Calculated properties

When an atomically thin sheet of Ge<sub>4</sub>TeSe<sub>3</sub> is calculated with DFT (LDA), the valence band maximum below the vacuum level is 4.32 eV.
We ran r2SCAN+D3(BJ) on an atomically thin sheet of ZrSSe [C2/m] (number of layers: 2) and found that its valence band maximum below the vacuum level is 6.17 eV.
Measurements on LiI (Fm-3m) find an ionisation energy of 7.3 eV (photoemission threshold). We ran RPBE on the (001) rock-salt lithium iodide surface (t<sub>film</sub> = 14.8 Å) and found that its valence band maximum below the vacuum level is 5.80 eV.
When the (11-20) surface of ZnInAlO4 [R3m] (8.2 Å film) is calculated with r2SCAN+D3(BJ), the valence band maximum below the vacuum level is 6.23 eV.
When the (110) surface of HfSnS4 [I41/a] (6.6 Å film) is calculated with DFT-PBE, the valence band maximum below the vacuum level is 5.52 eV.
When the (010) ZnSiS<sub>3</sub> surface [Cc] (t<sub>film</sub> = 11.1 Å) is calculated with HSE06@PBE, the valence band maximum below the vacuum level is 6.71 eV.
We ran DFT-PBEsol on the (10-10) surface of Ga3AlIn2N6 [P31m] (14.8 Å film) and found that its valence band maximum below the vacuum level is 5.48 eV.
Measurements on SiO2 (amorphous) find an ionisation energy of 9.4 eV. We ran DFT-PBE on the (0001) surface of α-quartz SiO2 [P3221] (10.9 Å film) and found that its valence band maximum below the vacuum level is 8.33 eV.